CsK2Au3 in P4/mmm was studied in r2SCAN+SOC, where its spin-orbit-induced spin splitting in the valence band equals 0.00 meV, its k-linear spin-splitting coefficient of the valence band equals 0.00 eV Å, its spin-splitting energy ΔE (CB) equals 0.00 meV and its CB spin-splitting coefficient α equals 0.00 eV Å.